DFT results

Q: What does SevenNet-l3i5 (machine-learned potential) give for FeSb (Cmcm) (-0.8% biaxial strain in the (001) plane)?
A: The energy difference ΔE with respect to the unstrained lattice is 0.913 meV atom⁻¹ and the average in-plane stress (σxx + σyy)/2 (tensile > 0) is -1.043 GPa.

Q: What does MEAM (force field) give for Ni₄CoMn₃ (Cmmm, orthorhombic) ((001) plane strained biaxially by -0.8%) (remark: doubtful: it relaxed to a cell whose proportions differ from the given one's by over 8%)?
A: The energy difference ΔE with respect to the unstrained lattice is 1.378 meV atom⁻¹ and the average in-plane stress (σxx + σyy)/2 (tensile > 0) is -2.417 GPa.